Simulation summary

Zn3S2Se (space group P3m1), +3% biaxial strain in the (0001) plane
functional: PET-OMAD-S (machine-learned potential)
energy relative to the unstrained cell: 15.69 meV/atom
mean in-plane stress, positive in tension: 3.969 GPa

ZrSSe (space group P3m1), +1.2% uniaxial strain along [11-20]
functional: PBE+D3(BJ)
energy relative to the unstrained cell: 1.134 meV/atom
uniaxial stress, positive in tension: 1.345 GPa

layered LiNbO2, +3% biaxial strain in the (0001) plane
functional: MACE-MPA-0 (machine-learned potential)
energy relative to the unstrained cell: 25.42 meV/atom
mean in-plane stress, positive in tension: 12.92 GPa

SnGeSe2 (space group Pmn2_1, #31), +2.4% biaxial strain in the (010) plane
functional: LDA
energy relative to the unstrained cell: 7.385 meV/atom
mean in-plane stress, positive in tension: 1.948 GPa

GeSi2N4 (space group Cc), -0.5% uniaxial strain along [010]
functional: GGA-PBE
energy relative to the unstrained cell: 0.299 meV/atom
uniaxial stress, positive in tension: -1.724 GPa

MgZn7O8 (space group Pm), +1.6% uniaxial strain along [010], other dimensions held
functional: rigid-ion Morse (force field)
energy relative to the unstrained cell: 1.872 meV/atom
uniaxial stress, positive in tension: 3.193 GPa

CaScGa8 (space group C2/m), +0.75% shear strain between [001] and [010]
functional: GGA-PBEsol
energy relative to the unstrained cell: 0.067 meV/atom
shear stress: 0.161 GPa

In6GaAlN8 (space group P3m1, #156), -1.5% uniaxial strain along [0001]
functional: GFN1-xTB (tight binding)
energy relative to the unstrained cell: 1.337 meV/atom
uniaxial stress, positive in tension: -1.763 GPa

ScGaO3 (space group P6_3/mmc, #194), -1.2% biaxial strain in the (11-20) plane
functional: r²SCAN
energy relative to the unstrained cell: 3.014 meV/atom
mean in-plane stress, positive in tension: -3.659 GPa

wurtzite GaAs, -1.5% biaxial strain in the (0001) plane
functional: Tersoff (force field)
energy relative to the unstrained cell: 4.500 meV/atom
mean in-plane stress, positive in tension: -2.165 GPa

MnP-type NiSi (space group Pnma), -1% uniaxial strain along [001]
functional: PET-OMat-S (machine-learned potential)
energy relative to the unstrained cell: 0.250 meV/atom
uniaxial stress, positive in tension: -0.703 GPa

InScO3 (space group C2/m, #12), +3% biaxial strain in the (010) plane, other dimensions held
functional: PET-OMAD-S (machine-learned potential)
energy relative to the unstrained cell: 22.91 meV/atom
mean in-plane stress, positive in tension: 9.174 GPa